First-principles data

[HSE06-D3(BJ)//r²SCAN+rVV10] pristine β-Si3N4(0001), etch step F2(g) → 2 F (each on 1 Si) (F2 breaking its F-F bond), 1.50 nm² surface cell (remark: the surface is metastable, as it has a lower form): theoretical gap between the highest occupied and lowest unoccupied levels of the thin slab before reaction, including surface states = 3.77 eV, E_HOMO (slab, before reaction, vs. vacuum) = -6.76 eV, slab LUMO energy vs. vacuum before the reaction step = -2.99 eV, theoretical electronic band gap of the product-adsorbed thin slab, with surface states included = 1.21 eV